r²SCAN+rVV10 run on Ge(110) terminated with 1 ML H (one per top Ge atom) and carrying an extra 8.8 H/nm², removal of one surface atom as GeH4(g), 1.36 nm² slab cell (remark: not checked against measurements; a rebuilt layer, which a real surface needn't reach; an upper bound) finished: lowest removal energy found among the sites, with any ligands supplied by the surface = 1.36 eV